Computed values

We ran r²SCAN on FeCo2Zn (space group Fm-3m) and found that its elastic constant C12 is 165.3 GPa, its elastic constant C44 is 149.4 GPa, its largest spin moment on one atom is 2.887 μB and its Poisson's ratio (Hill average) is 0.325. We ran HSE06 on trigonal ordered HgBe2Se1.5Te1.5 (space group P3m1) and found that its mean electron mass is 0.15 electron masses. We ran r²SCAN on WV2C (space group Cmcm) (+3% uniaxial strain along [100]) and found that its lattice constant a is 3.115 Å, its lattice constant b is 8.600 Å, its lattice constant c is 6.828 Å, its density is 10.81 g/cm³, its mean distance to the nearest neighbour is 2.232 Å and its shortest distance from V to its first shell of neighbours is 2.171 Å. When TaNb2MoCo8 (space group P3m1) (at 5 GPa) is calculated with HSE06 (remark: doubtful), the net moment is 1.57 μB per atom. We ran LAK on tetragonal niobium monosulfide (space group P4/nmm) (remark: doubtful: it relaxed to a cell whose proportions differ from the given one's by over 8%) and found that its density of states within about 0.2 eV of the Fermi level is 0.719 states/eV per atom and its mean Fermi velocity is 4.226 10⁵ m/s. We ran v2-sregTM on orthorhombic NiIr5 (space group Amm2) (at 4 GPa) and found that its density of states within about 0.2 eV of the Fermi level is 1.339 states/eV per atom. We ran PBEsol on orthorhombic PbCdAs2 (space group Ama2) and found that its energy of formation is 0.09 eV per atom. When tetragonal ordered GeS0.25Se0.25Te0.5 (space group P4/mmm) is calculated with SevenNet-l3i5 (machine-learned potential), the volume is 24.5 Å³ per atom. We ran HSE06@PBE on AgInTeS (space group I212121) and found that its computed smallest direct gap is 1.047 eV. We ran rev-vdW-DF2 on monoclinic ordered BBr1.5I1.5 (space group Pm) (at 2 GPa) and found that its volume is 29.3 Å³ per atom. When MnPd3Co3Pt (space group P4mm) (on the lattice of MnFe3Co3Pt) is calculated with r²SCAN, the density of states within about 0.2 eV of the Fermi level is 0.637 states/eV per atom, the spin polarisation near the Fermi level is -55.90 % and the largest spin moment on one atom is 3.708 μB. When rhombohedral silver bismuth telluride (space group R3m) is calculated with HSE06, the computed band gap is 0.83 eV. In experiments on AgBiTe2 (rocksalt (B1), Fm-3m), the band gap is 0.3 eV.